Calculated properties

amorphous Si3N4 with 4.3 NH2 and 4.3 NH per nm², reaction N-H* + MoO2Cl2 → N-MoO2Cl* + HCl at a full inhibitor layer of butanoic acid (bound by nPrCOOH + NH2* → C4H7O2* + NH3; 4.3 per nm²), 1.16 nm² cell by r2SCAN+rVV10 (remark: one patch of a glass that a learned potential made; the slab has a lower form) → Bader net atomic charge of the reacting N at the saddle point -1.96 e, Bader net atomic charge of the reacting H at the saddle point 0.42 e, Bader net atomic charge of the reacting Mo at the saddle point 2.49 e, Bader net atomic charge of the reacting Cl at the saddle point -0.53 e